Calculated properties

Within binary-encounter-Bethe (BEB) theory on Hartree-Fock orbitals with an ωB97M-V threshold, gaseous EtCp (name: ethylcyclopentadienyl radical) (remark: not checked against measurements; its ionization threshold is unsure) is found to have a total electron-impact ionization cross section at 10 eV of 0.608 Å² and a total electron-impact ionization cross section at 12 eV of 1.24 Å².